| Crystal | Case | Theory | Remark | Electron-impact ionisation rate coefficient for Maxwellian electrons at kT = 2 eV [m³/s] | Electron-impact ionisation rate coefficient for Maxwellian electrons at kT = 3 eV [m³/s] | Electron-impact ionisation rate coefficient for Maxwellian electrons at kT = 5 eV [m³/s] | Electron-impact ionisation rate coefficient for Maxwellian electrons at kT = 10 eV [m³/s] |
|---|---|---|---|---|---|---|---|
| gaseous Co(SiCl3)(CO)2 | name: dicarbonyl(trichlorosilyl)cobalt | binary-encounter-Bethe (BEB) theory on Hartree-Fock orbitals with an ωB97M-V threshold | not checked against measurements; its ionization threshold is unsure; Hartree-Fock's electronic state may differ from DFT's; a ground state's spin is unsure | 4.4e-16 | 3.3e-15 | 2.2e-14 | 1.2e-13 |
| gaseous Ta(NEt)H3 | name: (ethylimido)trihydridotantalum | binary-encounter-Bethe (BEB) theory on Hartree-Fock orbitals with an ωB97M-V threshold | not checked against measurements; Hartree-Fock's electronic state may differ from DFT's | 3.7e-16 | 3e-15 | 1.9e-14 | 9.8e-14 |
| gaseous N2H2 | name: diazene | binary-encounter-Bethe (BEB) theory on Hartree-Fock orbitals with an ωB97M-V threshold | not checked against measurements | 8.3e-17 | 6.8e-16 | 4.5e-15 | 2.5e-14 |
| gaseous Ru(C6H6)(C4H6) | name: (benzene)(butadiene)ruthenium | binary-encounter-Bethe (BEB) theory on Hartree-Fock orbitals with an ωB97M-V threshold | not checked against measurements; Hartree-Fock's electronic state may differ from DFT's | 1.6e-15 | 9.3e-15 | 4.7e-14 | 2.1e-13 |
| gaseous Co(iPr-amd) | name: (N,N'-diisopropylacetamidinato)cobalt | binary-encounter-Bethe (BEB) theory on Hartree-Fock orbitals with an ωB97M-V threshold | not checked against measurements; Hartree-Fock's electronic state may differ from DFT's | 1.8e-15 | 8.5e-15 | 4e-14 | 1.9e-13 |
| gaseous VMe3 | name: trimethylvanadium | binary-encounter-Bethe (BEB) theory on Hartree-Fock orbitals with an ωB97M-V threshold | not checked against measurements; Hartree-Fock's electronic state may differ from DFT's | 5.6e-16 | 3.7e-15 | 2.1e-14 | 1e-13 |
| gaseous TaCl5(NMe3) | name: pentachloro(trimethylamine)tantalum | binary-encounter-Bethe (BEB) theory on Hartree-Fock orbitals with an ωB97M-V threshold | not checked against measurements; Hartree-Fock's electronic state may differ from DFT's | 3.6e-16 | 3.9e-15 | 3.1e-14 | 1.8e-13 |
| gaseous Rh(EtCp)2 | name: bis(ethylcyclopentadienyl)rhodium | binary-encounter-Bethe (BEB) theory on Hartree-Fock orbitals with an ωB97M-V threshold | not checked against measurements; Hartree-Fock's electronic state may differ from DFT's | 2.8e-15 | 1.3e-14 | 6.1e-14 | 2.7e-13 |
| gaseous MoO(acac)2 | name: bis(acetylacetonato)oxomolybdenum | binary-encounter-Bethe (BEB) theory on Hartree-Fock orbitals with an ωB97M-V threshold | not checked against measurements; its ionization threshold is unsure; Hartree-Fock's electronic state may differ from DFT's | 1.5e-15 | 8e-15 | 4.2e-14 | 2.1e-13 |
| gaseous AsF5 | name: arsenic pentafluoride | binary-encounter-Bethe (BEB) theory on Hartree-Fock orbitals with an ωB97M-V threshold | not checked against measurements; its ionization threshold is unsure | 6.3e-18 | 1.4e-16 | 2.2e-15 | 2.2e-14 |
| gaseous BiI3 | name: bismuth triiodide | binary-encounter-Bethe (BEB) theory on Hartree-Fock orbitals with an ωB97M-V threshold | not checked against measurements | 1.2e-15 | 8.2e-15 | 4.5e-14 | 1.9e-13 |
| gaseous SnMe3(NMe2) | name: (dimethylamido)trimethyltin | binary-encounter-Bethe (BEB) theory on Hartree-Fock orbitals with an ωB97M-V threshold | not checked against measurements | 7.5e-16 | 4.9e-15 | 2.9e-14 | 1.5e-13 |
| gaseous HfHCl3 | name: trichlorohydridohafnium | binary-encounter-Bethe (BEB) theory on Hartree-Fock orbitals with an ωB97M-V threshold | not checked against measurements; Hartree-Fock's electronic state may differ from DFT's | 1.5e-16 | 1.8e-15 | 1.5e-14 | 8.6e-14 |
| gaseous IrCp2 | name: bis(cyclopentadienyl)iridium | binary-encounter-Bethe (BEB) theory on Hartree-Fock orbitals with an ωB97M-V threshold | not checked against measurements; Hartree-Fock's electronic state may differ from DFT's | 3.2e-15 | 1.3e-14 | 5.5e-14 | 2.3e-13 |
| gaseous Ru(OAc)3 | name: tris(acetato)ruthenium | binary-encounter-Bethe (BEB) theory on Hartree-Fock orbitals with an ωB97M-V threshold | not checked against measurements; its ionization threshold is unsure; Hartree-Fock's electronic state may differ from DFT's | 3e-16 | 2.7e-15 | 2.1e-14 | 1.3e-13 |
| gaseous InH(NH2) | name: amidohydridoindium | binary-encounter-Bethe (BEB) theory on Hartree-Fock orbitals with an ωB97M-V threshold | not checked against measurements | 5e-16 | 2.8e-15 | 1.4e-14 | 5.9e-14 |
| gaseous ZrCpMe | name: (cyclopentadienyl)(methyl)zirconium | binary-encounter-Bethe (BEB) theory on Hartree-Fock orbitals with an ωB97M-V threshold | not checked against measurements; Hartree-Fock's electronic state may differ from DFT's | 2.3e-15 | 1e-14 | 4.3e-14 | 1.7e-13 |
| gaseous SeEtF | name: ethylfluoroselenium | binary-encounter-Bethe (BEB) theory on Hartree-Fock orbitals with an ωB97M-V threshold | not checked against measurements | 3.3e-16 | 2.3e-15 | 1.3e-14 | 6.7e-14 |
| gaseous GaH2(OMe) | name: dihydrido(methoxo)gallium | binary-encounter-Bethe (BEB) theory on Hartree-Fock orbitals with an ωB97M-V threshold | not checked against measurements | 2e-16 | 1.6e-15 | 1.1e-14 | 5.6e-14 |
| gaseous Si(tBu)Cl3 | name: (tert-butyl)trichlorosilane | binary-encounter-Bethe (BEB) theory on Hartree-Fock orbitals with an ωB97M-V threshold | not checked against measurements | 2.6e-16 | 2.8e-15 | 2.3e-14 | 1.4e-13 |
| gaseous GeCl2(OMe) | name: dichloro(methoxo)germanium | binary-encounter-Bethe (BEB) theory on Hartree-Fock orbitals with an ωB97M-V threshold | not checked against measurements | 2.2e-16 | 2e-15 | 1.5e-14 | 8.4e-14 |
| gaseous RhCl2 | name: rhodium dichloride | binary-encounter-Bethe (BEB) theory on Hartree-Fock orbitals with an ωB97M-V threshold | not checked against measurements; Hartree-Fock's electronic state may differ from DFT's | 2.1e-16 | 1.9e-15 | 1.4e-14 | 7.4e-14 |
| gaseous CrF4 | name: chromium tetrafluoride | binary-encounter-Bethe (BEB) theory on Hartree-Fock orbitals with an ωB97M-V threshold | not checked against measurements; its ionization threshold is unsure; Hartree-Fock's electronic state may differ from DFT's | 1.2e-17 | 1.8e-16 | 2.3e-15 | 2.1e-14 |
| gaseous RhOBr2 | name: dibromooxorhodium | binary-encounter-Bethe (BEB) theory on Hartree-Fock orbitals with an ωB97M-V threshold | not checked against measurements; Hartree-Fock's electronic state may differ from DFT's | 2.6e-16 | 2.4e-15 | 1.7e-14 | 8.8e-14 |
| gaseous tBuCl | name: tert-butyl chloride | binary-encounter-Bethe (BEB) theory on Hartree-Fock orbitals with an ωB97M-V threshold | not checked against measurements | 2.3e-16 | 2.1e-15 | 1.6e-14 | 8.9e-14 |
| gaseous Ti(NH2)3(NMe2) | name: triamido(dimethylamido)titanium | binary-encounter-Bethe (BEB) theory on Hartree-Fock orbitals with an ωB97M-V threshold | not checked against measurements; Hartree-Fock's electronic state may differ from DFT's | 6.4e-16 | 4.4e-15 | 2.6e-14 | 1.3e-13 |
| gaseous ZrCl2(NH2)2 | name: diamidodichlorozirconium | binary-encounter-Bethe (BEB) theory on Hartree-Fock orbitals with an ωB97M-V threshold | not checked against measurements; Hartree-Fock's electronic state may differ from DFT's | 2.8e-16 | 2.7e-15 | 1.9e-14 | 1e-13 |
| gaseous AsO2F | name: fluorodioxoarsenic | binary-encounter-Bethe (BEB) theory on Hartree-Fock orbitals with an ωB97M-V threshold | not checked against measurements | 2.5e-17 | 3.6e-16 | 3.7e-15 | 2.7e-14 |
| gaseous GaMe(nPr) | name: methyl(propyl)gallium | binary-encounter-Bethe (BEB) theory on Hartree-Fock orbitals with an ωB97M-V threshold | not checked against measurements | 8.2e-16 | 4.4e-15 | 2.3e-14 | 1.1e-13 |
| gaseous CrO2H(OiPr) | name: hydrido(isopropoxo)dioxochromium | binary-encounter-Bethe (BEB) theory on Hartree-Fock orbitals with an ωB97M-V threshold | not checked against measurements; its ionization threshold is unsure; Hartree-Fock's electronic state may differ from DFT's | 1.3e-16 | 1.4e-15 | 1.2e-14 | 7.8e-14 |
| gaseous TaCl3(OiPr) | name: trichloro(isopropoxo)tantalum | binary-encounter-Bethe (BEB) theory on Hartree-Fock orbitals with an ωB97M-V threshold | not checked against measurements; Hartree-Fock's electronic state may differ from DFT's | 5.1e-16 | 3.7e-15 | 2.5e-14 | 1.4e-13 |
| gaseous Zr(OtBu) | name: (tert-butoxo)zirconium | binary-encounter-Bethe (BEB) theory on Hartree-Fock orbitals with an ωB97M-V threshold | not checked against measurements; Hartree-Fock's electronic state may differ from DFT's | 3.1e-15 | 1.2e-14 | 4.5e-14 | 1.6e-13 |